Np2Ni2In (P4/mbm) by DFT-r2SCAN (remark: not the ground state) → density of states within about 0.2 eV of the Fermi level 1.050 states/eV per atom, spin polarisation near the Fermi level 44.20 %, largest spin moment on one atom 3.666 μB
ScZrTi₂P₂ (I4mm) by HSE12s → density of states within about 0.2 eV of the Fermi level 0.523 states/eV per atom